crystal & case & method & remark & result \\
\hline
PdSn4 on InGaP2(110) & - & r2SCAN with HSE06 band edges & this method failed its lab check & electron injection barrier 0.97 eV; hole injection barrier 0.76 eV \\
P63/mmc AuSn(0001) on Cmc21 Si2N2O(100) & - & r2SCAN+rVV10 with HSE06 band edges & this method failed a lab check: a barrier's change between two metals on one substrate & electron injection barrier 3.83 eV; hole injection barrier 2.82 eV \\
Ag(111)/Si(111) interface with B on the Si site & 1.95 × 10¹⁴ atoms per square centimeter & r²SCAN & a nearly equal site gives another shift; an idealized interface; this method failed its lab check & Φ$_{Bn}$ 0.56 eV; barrier height for hole injection from the contact 0.22 eV \\
CeO$_{2}$ (111) (fluorite structure)–Ir (111) interface & - & r2SCAN+rVV10 with HSE06 band edges & - & electron injection barrier 0.92 eV \\